{"compound": "Al-Ta-W compound AlTaW4", "space_group": "Cmmm", "method": "DFT-PBEsol", "electronic density of states near the Fermi level (within about 0.2 eV) [states/eV per atom]": 0.906, "VRH shear modulus G [GPa]": 79.44, "Young's modulus (Voigt–Reuss–Hill average) [GPa]": 215.4, "Hill-averaged Poisson ratio": 0.355, "polycrystalline longitudinal sound velocity [km s⁻¹]": 4.643, "v_t (polycrystal) [km s⁻¹]": 2.198}
{"compound": "YZr2N3", "space_group": "I4/mmm", "system": "+1% biaxial strain in the (001) plane", "method": "WC", "electronic density of states near the Fermi level (within about 0.2 eV) [states/eV per atom]": 0.274, "E(ε) − E(0) [meV per atom]": 4.146, "average of the two in-plane principal stresses (tension taken as positive) [GPa]": 4.973}